orthorhombic manganese ditelluride (Cmce), under biaxial strain of -0.8% in the (001) plane by PBEsol+DMFT → computed band gap 0.00 eV